{"formula": "monoclinic HfO2", "sg": "P21/c", "case": "Lu on Hf's site next to Ti on Hf's site, charge +1, spin 1, about C1 symmetry, nucleus: Lu with 7 O at 2.14 to 2.30 Å, part of the defect, 3.88 Å from the atom with the most spin", "xc": "PBEsol on HSE06 geometries", "remark": "the isotropic part lacks core polarization", "A_iso(¹⁷⁵Lu) [MHz]": -8.38, "anisotropic ¹⁷⁵Lu hyperfine constant b (A∥ = a + 2b) [MHz]": 0.55}